[PBEsol] HfZrO4 (space group P-4m2), N substituting for O (next to 2 Zr), 1 in 16 (remark: doubtful: it includes the strain energy of another functional's geometry): substitution energy = 5.52 eV
[PBE] CdAl₂O₄ (cadmium aluminum oxide) (space group I4₁/amd), Tl_Cd, sublattice concentration 1/4: substitution energy = 2.26 eV
[r²SCAN] Sn₃Si₃N₈ (space group P-6), C_N (next to 3 Si), sublattice concentration 1/16: substitution energy = 3.36 eV
[MACE-MPA-0 (machine-learned potential)] HfOs₂ (space group P6₃/mmc), Ti_Hf, sublattice concentration 1/12: substitution energy = 0.53 eV